Computed values

compound	symmetry	case	method	remark	result
Al	#225	(111) cleavage through a layer of substitutional Ir on Al sites, 3.63 Ir atoms/nm² (1 per 4 primitive surface cells), charge-neutral supercell, cleaved between atomic layers 2.30 Å apart	r2SCAN meta-GGA	not checked against measurements	ideal work of separation to form two relaxed surfaces 2.02 J m⁻²
monoclinic HfO2	#14	N_O–H_i, O site, CN = 3 (Hf), d_avg = 2.08 Å, M = 1 μB (q = +3), 0 μB (q = +2), metastable at q = +3	HISS	it has rearranged away from the named sites; one charge is never the lowest (negative U); the pair isn't bound at some charges; such values missed their lab check	ΔE_rel at q = +3, initial geometry q = +2 1.45 eV; dimensionless Huang–Rhys coupling constant S for the defect relaxing in charge state +3 from its charge +2 geometry 34; effective phonon frequency ħΩ for charge state +3 in the +3/+2 configuration coordinate diagram 38 meV; ΔE_rel at q = +2, initial geometry q = +3 1.61 eV; dimensionless Huang–Rhys coupling constant S for the defect relaxing in charge state +2 from its charge +3 geometry 38; effective phonon frequency ħΩ for charge state +2 in the +3/+2 configuration coordinate diagram 38 meV
ScRhSi2	#62	at the r2SCAN equilibrium geometry, lattice constants ordered b < a < c	r2SCAN meta-GGA	-	average Fermi velocity 5.06 ×10⁵ m/s
the gas-phase dissociative ionization e⁻ + SiCl2(SMe2) → SiCl2 + Me2S⁺ + 2 e⁻	-	-	ωB97M-V//ωB97X-D3(BJ)	not checked against measurements	0 K thermochemical threshold energy 9.28 eV
an extra Ru atom in amorphous AlN	-	charge -1, mean over cells' lowest sites	r2SCAN meta-GGA	this method missed its lab check; a learned potential made the glass	distance from Ru to its nearest neighbor 2.09 Å
non-crystalline InGaZnO4 formed by cooling at 270 kelvin per picosecond	-	O atom (bonded to 2 Ga and 1 Zn at 1.81 to 1.93 Å), sample 8, generated by quenching, no defect introduced	r2SCAN with semicore states	such values missed their lab check; a learned potential made the glass	¹⁷O NMR quadrupolar coupling parameter C_Q 5.72 MHz
Al in place of one Si atom 3.1 Å below the Si-terminated PtSi(011) surface	-	axes b < a < c	rev-vdW-DF2	-	h_Al above the clean-surface top atomic plane -3.01 Å; deviation of the aluminum atom from the regular lattice position 0.06 Å; r(Al–nearest Pt) 2.43 Å; r(Al–nearest Si) 2.88 Å; q_Bader(Al) 2.04 e; maximum host-atom displacement 0.12 Å
layered hexagonal (held flat) AlN with Cr on 33.3% of the cation sites	-	stress-free, one quasi-random Al32Cr16N48 cell	HSE06 on r2SCAN+rVV10 geometries	this method missed its lab check; an electronic state is unsure	calculated electronic band gap (counting any defect levels) 1.61 eV